Simulation summary

| Compound | Space group | Theory | Remark | Formation energy [eV/atom] |
|---|---|---|---|---|
| Mo5Ag | P2/m | DFT (LDA) | doubtful: it includes the strain energy of another functional's geometry | 0.22 |